DFT results

K2NpSnS4 (P2/m, no. 10) by r2SCAN+rVV10 -> average electron effective mass 7.30 m₀
Ce4IrBr5 (C2/m, no. 12) by r2SCAN+U -> volume per atom 34.5 A^3/atom
Ta3Cr8In (P3m1, no. 156) by r2SCAN meta-GGA -> ε′(633 nm) 7.8, ε2 at 633 nm 34
Ba2GaTiTe5 (Cmc21) by r2SCAN+rVV10 -> volume per atom 33.5 A^3/atom